DFT results

According to LAK, F-for-O substitution in the W(110)/a-HfO₂/W(110) stack (excess O: 6.2 nm⁻²) (in amorphous HfO₂, 9.5 Å from the outermost electrode layer at interface 1, site with 4 Hf nearest neighbours, areal density 8.8×10¹³ cm⁻²) (remark: one site in one model; includes a wider rearrangement of the stack; not checked against measurements) has a formation energy at the electrode's Fermi level (against F2 molecules and O2 molecules) of -0.15 eV.
According to LAK, the Al_Hf substitutional defect in an Ru(0001)/amorphous HfO₂/Ru(0001) metal-insulator-metal stack (in amorphous HfO₂, 8.5 Å from the outermost electrode layer at interface 1, site with 7 O nearest neighbours, areal density 10.5×10¹³ cm⁻²) (remark: one site in one model; the defect moves or rebonds away from this site; includes a wider rearrangement of the stack; far spins add noise; not checked against measurements) has a formation energy at the electrode's Fermi level (against fcc Al and hcp Hf) of 2.01 eV.
At the hybrid DFT (HSE06) level, O_i in an Pt(111)/a-Al₂O₃/Pt(111) stack (at interface 1, 1.2 Å away from the last atomic plane of the electrode, 9.9×10¹³ cm⁻²) (remark: one site in one model; run without spin; not checked against measurements) shows a formation energy at the electrode's Fermi level (against O2 molecules) of -0.81 eV.
At the LAK level, interstitial F in a stack of amorphous HfO2 between TiN(001) electrodes with 5.2 more O per nm² (2.3 Å inside the electrode from interface 1, 8.6×10¹³ per cm²) (remark: one site in one model; the defect moves or rebonds away from this site; only metastable here; includes a wider rearrangement of the stack; not checked against measurements) shows a formation energy at the electrode's Fermi level (against F2 molecules) of 1.29 eV.
According to DFT-PBEsol, La on Hf's site in a stack of amorphous HfO2 and amorphous SiO2 between TiN(001) electrodes with 1.7 more O per nm² (2.9 Å from the outermost electrode plane at interface 1 (with a-HfO₂), site bonded to 1 N and 6 O, 8.6×10¹³ cm⁻²) (remark: one site in one model; includes a wider rearrangement of the stack; not checked against measurements) has a formation energy at the electrode's Fermi level (against double hcp La and hcp Hf) of 0.71 eV.
According to hybrid DFT (HSE06), Ti on Si's site in a stack of amorphous SiO₂ between Mo(110) electrodes with 1.8 more O per nm² (2.5 Å from the outer electrode plane, interface 1, nearest neighbours 4 O, 8.9×10¹³ per cm²) (remark: one site in one model; includes another atom's leaving its site; includes a wider rearrangement of the stack; a hybrid's energy for a metal is a doubtful reference; not checked against measurements) has a formation energy at the electrode's Fermi level (against hcp Ti and Si) of -1.99 eV.
According to LAK, a Mo vacancy in a stack of amorphous Al2O3 between Mo(110) electrodes (outermost electrode layer at interface 1, site coordinated by 3 Al + 10 Mo, 8.9×10¹³ cm⁻²) (remark: one site in one model; the defect moves or rebonds away from this site; includes a wider rearrangement of the stack; not checked against measurements) has a formation energy at the electrode's Fermi level (against bcc Mo) of 0.45 eV.
At the DFT (r2SCAN) level, an O vacancy in a stack of amorphous Al2O3 between TaN(001) electrodes (1.9 Å from the electrode's outer plane at interface 1, at a site bonded to 2 Al + 1 Ta, 8.0×10¹³ per cm²) (remark: one site in one model; includes a wider rearrangement of the stack; not checked against measurements) shows a formation energy at the electrode's Fermi level (against O2 molecules) of 5.78 eV and an energy to move this site's O to the nearer interface (negative if favourable) of 0.44 eV.
According to DFT (r2SCAN), La at Ti's lattice site in an m-ZrO₂(010) stack between TiN(001) electrodes, excess O 5.5 nm⁻² (outermost electrode layer at interface 1, site coordinated by 5 N + 1 O, 9.2×10¹³ cm⁻²) (remark: one site in one model; not checked against measurements) has a formation energy at the electrode's Fermi level (against double hcp La and hcp Ti) of 1.03 eV.
At the DFT (r2SCAN) level, an O vacancy in a stack of monoclinic HfO2(010) between Mo(110) electrodes (8.7 Å from the electrode's outer plane at interface 1, in the monoclinic HfO2, at a site bonded to 3 Hf, 9.4×10¹³ per cm²) (remark: one site in one model; not checked against measurements) shows a formation energy at the electrode's Fermi level (against O2 molecules) of 6.87 eV, a scavenging energy to move this site's O into the electrode (negative if favourable) (between the electrode's inner atoms) of 6.10 eV and an energy to move this site's O to the nearer interface (negative if favourable) of 2.18 eV.
At the DFT-PBEsol level, O_i in a supercell of amorphous HfO₂ between Ti₃AlC(001) electrode slabs (at interface 2, 1.8 Å away from the last atomic plane of the electrode, 7.2×10¹³ cm⁻²) (remark: one site in one model; not checked against measurements) shows a formation energy at the electrode's Fermi level (against O2 molecules) of -5.17 eV.
According to hybrid DFT (HSE06), interstitial Cl in a stack of amorphous SiO2 between Ru(0001) electrodes with 1.1 more O per nm² (1.9 Å from the electrode's outer plane at interface 1, 10.5×10¹³ per cm²) (remark: one site in one model; run without spin; not checked against measurements) has a formation energy at the electrode's Fermi level (against Cl2 molecules) of -2.80 eV.
According to DFT-PBEsol, interstitial C in a stack of orthorhombic Hf0.5Zr0.5O2 between TiN(111) electrodes with 5.6 more O per nm² (1.4 Å from the electrode's outer plane at interface 1, 6.3×10¹³ per cm²) (remark: one site in one model; the defect moves or rebonds away from this site; not checked against measurements) has a formation energy at the electrode's Fermi level (against graphite) of -0.60 eV.
At the DFT (r2SCAN) level, vacant O site in a stack of non-crystalline HfO₂ between Pt(111) contacts (in amorphous HfO₂, 7.9 Å from the outermost electrode layer at interface 2, site with 3 Hf nearest neighbours, areal density 9.9×10¹³ cm⁻²) (remark: one site in one model; includes a wider rearrangement of the stack; a lone defect's would differ; not checked against measurements) shows a formation energy at the electrode's Fermi level (against O2 molecules) of 3.71 eV, a scavenging energy to move this site's O into the electrode (negative if favourable) (between the electrode's inner atoms) of 4.73 eV and an energy to move this site's O to the nearer interface (negative if favourable) of 2.16 eV.
At the DFT (r2SCAN) level, interstitial F in a stack of amorphous Al2O3 between W(110) electrodes with 6.2 more O per nm² (1.8 Å from the electrode's outer plane at interface 1, 8.8×10¹³ per cm²) (remark: one site in one model; not checked against measurements) shows a formation energy at the electrode's Fermi level (against F2 molecules) of -4.26 eV.
According to DFT-PBEsol, O interstitial in a TiN(001)/amorphous Al₂O₃/TiN(001) stack with 5.2 additional O per nm² (in the electrode, 3.2 Å from interface 1, 8.6×10¹³ cm⁻²) (remark: one site in one model; not checked against measurements) has a formation energy at the electrode's Fermi level (against O2 molecules) of 1.55 eV.